Computed values

optB88-vdW//rev-vdW-DF2 gives the Langmuir–Hinshelwood step NH* + O* → OH* + N* on Al-terminated Al3Ta(110) (remark: not checked against measurements) a ΔE_r (each adsorbed species calculated separately) of 1.04 eV.

LAK on r2SCAN geometries gives a Zn atom (bonded to 4 O; 2.89 Å from the defect) at interstitial H (charge -1; as a hydroxyl; nearest metals Ga at 2.2 Å, Zn at 2.4 Å, In at 2.7 Å, Ga at 2.8 Å and Zn at 2.9 Å) in low-density amorphous InGaZnO4 (5.53 g/cm³) (remark: such values missed their lab check; a learned potential made the glass; metals trap two of the electrons, and in HSE06 such forms are almost never as stable as charge +1; includes a lasting rearrangement of the glass) a nuclear quadrupole coupling constant C_Q of ⁶⁷Zn of 36.4 MHz.

r2SCAN+rVV10//rev-vdW-DF2 predicts that the decomposition of adsorbed Al(acac)(CH3) to adsorbed Al(CH3) and an adsorbed acetylacetonate ligand on the Al/Co-terminated (110) surface of CoAl (acac: acetylacetonate) (remark: this method puts whole depositions too far uphill; the program warned about an electronic state; the slab's lower magnetic state isn't used) has a ΔE_r (each adsorbed species calculated separately) of 0.32 eV.

GGA-PBEsol predicts that Se3Ta (space group P2_1/m) (geometry optimized at the r²SCAN level, axis convention b < a < c) (remark: without dispersion, so weakly bound layers or chains may lie too far apart) has a ρ×λ figure of merit (constant mean free path, from the isotropic average of the conductivity tensor) of 95.3 ×10⁻¹⁶ Ω m².

one-shot HSE06 on r2SCAN+rVV10 orbitals and geometries predicts that a substrate-free film of 5 cation planes cleaved parallel to (111) from a rhombohedral HfO2 crystal (R3) (indexed on a 5.1 × 5.1 × 5.1 Å cell, 1×2 cell, with 1 × (O²⁻ added on the positive face and O²⁻ taken off on the negative face) per 88 Å² cell, faces named by its polarization as cut) (remark: not checked against measurements) has an E(parent bulk) − E(monoclinic P21/c bulk) of 211.0 meV per cation.

LAK on r2SCAN geometries predicts that a Zn atom (neighbours O at 1.98, 2.03, 2.08, 2.15 and 2.49 Å; nearest metal Zn at 2.91 Å; 3.92 Å from the defect) at an O vacancy (charge +1; the missing O was bonded to 1 In, 1 Ga and 2 Zn; nearest metals Ga at 1.6 Å, In at 2.1 Å, Zn at 2.2 Å, Zn at 2.9 Å and Zn at 2.9 Å) in amorphous In-Ga-Zn oxide (In:Ga:Zn = 5:1:6) (remark: not checked against measurements; a learned potential made the glass; it may ionize in a larger cell; the isotropic part lacks core polarization; this form is never the stable one in HSE06) has an isotropic ⁶⁷Zn hyperfine coupling constant of 14.9 MHz, a ⁶⁷Zn hyperfine tensor eigenvalue closest to zero of 13.6 MHz, an intermediate-magnitude ⁶⁷Zn A-tensor principal component of 14.2 MHz and a principal ⁶⁷Zn HFCC (largest in magnitude) of 16.7 MHz.

RPBE//r2SCAN+rVV10 gives the reaction Al(acac)* + F* + Hacac(g) → Al(acac)2* + HF(g) at a top Al atom (originally bonded to 3 O and 3 F) on fluorinated α-Al2O3(0001), with 15.3 F per nm² (1.37 nm² cell) (remark: not checked against measurements; a state may be metastable) a reaction energy of the ligand's uptake of -0.56 eV.

HSE06-D3(BJ)//r2SCAN+rVV10 with a ωB97M-V cluster correction predicts that the etch step (*Ge)3GeF + HF(g) → (*Ge)2GeF2 + *GeH (HF breaking the Ge-Ge back bond) on Ge(111), with one H on each top Ge atom (1.25 nm² cell) (remark: r2SCAN+rVV10 missed its lab check on barriers) has a reaction barrier measured from the adsorbed initial state of 2.22 eV, a ΔE_TS vs. isolated reactants of 1.81 eV and an E_a,rev of 1.48 eV.

r2SCAN-D4//PBE0-D3(BJ) gives the gas-phase reaction AlMe2(CF3) → AlMe2 + CF3 (remark: not checked against measurements) a BDE_298 of 315.5 kJ/mol.

r2SCAN+rVV10 predicts that bare Cu(100) following oxygen adsorption, 23.7 × 10¹⁴ cm⁻² O added (1.01 nm² surface cell) (remark: a rebuilt layer, which a real surface needn't reach; its electronic state is in doubt; r2SCAN+rVV10's magnetism here may be an artefact; this method missed its lab check on level shifts) has a vacuum level relative to the Fermi level of 5.73 eV and a change in surface work function compared with the surface before modification of 1.13 eV.

r2SCAN+rVV10 gives the reaction Si-CH3 + HCl → Si-Cl + CH4 of one molecule with one Si-CH3 bond in a-SiCN:H (39 at.% H, Si36N22C28H54) (saddle-point configuration for a single 1.87 Å bond chosen for a low saddle-point energy, nearest neighbours 1 N and 3 C for the attacked Si, 3 H and 1 Si for the leaving C, angles to the bond at the latter 111°, 111° and 112°) (remark: the glass is a bond-switching model; the highest of 2 saddles; a higher saddle may lie on the way) a ν_imag (rest of the glass frozen) of 664 cm^-1, an interatomic distance from the attacked Si center to the leaving-group C of 2.09 Å, a Si–Cl distance (attacked atom to the molecule's Cl) of 3.62 Å, a distance between the attacking molecule's chlorine and the transferring hydrogen of 1.73 Å and a C···H distance (leaving atom to transferred atom) of 1.30 Å.

rev-vdW-DF2 on r2SCAN+rVV10 geometries gives lone Re adatom on a suspended 1H-MoS2 sheet, one layer thick, with a 21.8° tilt boundary of pentagons and heptagons with Mo-Mo bonds (remark: the same calculation in r2SCAN+rVV10 missed its lab check; the saddle is unconfirmed; a second code binds it more weakly) an E_TS − E_free atom for penetration through the sheet of -5.55 eV.

GGA-PBEsol gives vacancy-compensated Dy-doped Pca2₁ HfO2, Dy on 12.5% of cation sites and vacancies on 3.12% of O sites (cell and ions relaxed to zero stress, single Hf28Dy4O62 SQS cell, single-domain state, 1 along the long axis, 3 along P measured from the fluorite phase) (remark: not checked against measurements) a piezoelectric tensor element e33 of -0.65 C/m2, a piezoelectric tensor element e31 of 0.01 C/m2, a piezoelectric tensor element e32 of -0.99 C/m2, a piezoelectric tensor element e15 of 0.27 C/m2 and a piezoelectric tensor element e24 of 0.70 C/m2.

r2SCAN + a Boltzmann size-effect model predicts that Ca2GePd3 (space group R-3m) ((10-10) single crystal, transport along [-12-10], fully diffuse surface scattering (p = 0)) (remark: not checked against measurements; its bulk resistivity comes from a calculation that missed its lab check) has a 295 K resistivity of a 5 nm-thick film of 38.7 μΩ·cm, a 295 K resistivity of a 10 nm-thick film of 28.6 μΩ·cm and a 295 K resistivity of a 20 nm-thick film of 23.1 μΩ·cm.

rev-vdW-DF2//r2SCAN+rVV10 gives tricarbonyl(1,3-cyclohexadiene)ruthenium adsorbed on a full inhibitor layer of ethanol (bound by EtOH → C2H5O* + ½ H2; 5.7 per nm²) on Ru(0001) (clean surface) (1.57 nm² supercell) (remark: not checked against measurements; it binds more strongly between the inhibitors) an adsorption energy of the intact molecule, negative when bound of -0.40 eV.

PBE0-D3(BJ) gives the gas-phase reaction SiEt(NMe2)3 → Si(NMe2)3 + Et a BDE_298 of 349.8 kJ/mol and a ΔrS(298 K, 1 bar) of 211 J/(mol K).

r2SCAN ΔSCF gives an O atom (neighbours Zn at 1.90 Å (which has 4 O), Zn at 1.96 Å (4 O), Zn at 1.97 Å (3 O), In at 2.19 Å (6 O); H at 2.14 Å; 2.02 Å from the defect) at an O vacancy holding one H (charge -1; as H on metal; the missing O was bonded to 1 Ga and 2 Zn; nearest metals Zn at 1.6 Å, Ga at 1.6 Å, Zn at 2.2 Å, Zn at 2.6 Å and In at 3.3 Å) in amorphous In-Ga-Zn oxide (In:Ga:Zn = 2:1:1) (remark: not checked against measurements; a learned potential made the glass; the structure isn't a minimum in HSE06; it may ionize in a larger cell; metals trap two of the electrons, and in HSE06 such forms are almost never as stable as charge +1; without the cell's charged background, about 0.2 eV higher per unit of positive charge) a core-electron binding energy shift ΔCEBE of O 1s from the O mean in the defect-free film of -0.45 eV.

r²SCAN predicts that Cu at the Σ19 (116)[1-10] symmetric tilt grain boundary in bcc Mo (one solute atom per 0.61 nm²) (remark: this method missed its lab check) has a lowest segregation energy, referenced to a substitutional site in bulk Mo (negative values favour segregation) of -1.39 eV.

r2SCAN+SOC gives Li2N5Ta3 (space group C2/m) (relaxed using the r2SCAN functional, b the shortest axis and a the longest) a ρ×λ figure of merit (constant mean free path, from the isotropic average of the conductivity tensor) of 22.9 ×10⁻¹⁶ Ω m².

r2SCAN+rVV10//rev-vdW-DF2 gives the Br2_ad → 2 Br_ad step on the Si-terminated (112) slab of tetragonal WSi2 (remark: the same calculation in rev-vdW-DF2 missed its lab check; no saddle, as the path falls straight to the products; a reactant or product has no intact minimum) a highest energy on the proposed pathway, relative to the vapor-phase reactant of -2.76 eV.

ωB97M-V//ωB97X-D3(BJ) gives gaseous B(SiH3) (name: (silyl)boron) (remark: a structure keeps a stray imaginary mode) a B 2p contribution to the orbital from which the electron is removed in vertical ionisation of 49 %, a B 2s contribution to the orbital from which the electron is removed in vertical ionisation of 24 %, a Si 3p contribution to the orbital from which the electron is removed in vertical ionisation of 12 %, a H 1s contribution to the orbital from which the electron is removed in vertical ionisation of 7 %, a vacated-MO fraction outside the free atoms' occupied AO shells (vertical ionization) of 8 % and an rms radius of the orbital vacated by ionization without geometry relaxation of 1.6 Å.

a collision-limit estimate on PBE0-D3(BJ) gives the gas-phase reaction Zr(SiCl3)(NMe2)3 → Zr(NMe2)3 + SiCl3 (remark: not checked against measurements) a log₁₀ of the upper-bound high-pressure-limit rate coefficient in s⁻¹ at 200 °C of -15.1, a log₁₀ of the upper-bound high-pressure-limit rate coefficient in s⁻¹ at 300 °C of -9.0 and a log₁₀ of the upper-bound high-pressure-limit rate coefficient in s⁻¹ at 400 °C of -4.7.

one-shot HSE06 on r2SCAN+rVV10 orbitals and geometries predicts that a free-standing (010) slab of monoclinic (P21/c) Hf0.5Zr0.5O2 with 3 cation layers (alternating Hf/Zr atomic layers, clean surfaces) (remark: this method missed its lab check; it may have no barrier to the lower form; only metastable; the k-mesh can miss a band edge) has a bulk-based ionization potential (IP) of the surface with higher E_vac of 8.60 eV and an E_vac − E_VBM(bulk) on the side with the lower vacuum level of 8.24 eV.

r2SCAN on a learned potential's geometries predicts that an additional H atom in a-Ti35Si22N43 (mean of the per-cell values) (remark: a learned potential made the glass; too high, as those sites weren't relaxed in DFT) has a median energy of its other sites above the most stable of 1.27 eV.